Computed values

Crystal  Symmetry  System  Functional  DOS near E_F (about ±0.2 eV) [states/eV per atom]
LaYSbO2  I4mm  (100) surface, 9.8 Å film  DFT-PBEsol  0.197
Ag4Zn5Al  P4/mmm  -  LDA (VWN)  0.280